First-principles data

PBEsol predicts that Cs2SrSnGeSe4 [Cm] (remark: doubtful) has a hole effective mass (harmonic mean over directions) of 0.479 m0.